Computed values

When intermetallic W2IrAg (Pmm2, No. 25) (at 6 gigapascals) is calculated with LAK, the density of states within about 0.2 eV of the Fermi level is 0.596 states/eV per atom and the mean Fermi velocity is 4.182 10⁵ m/s.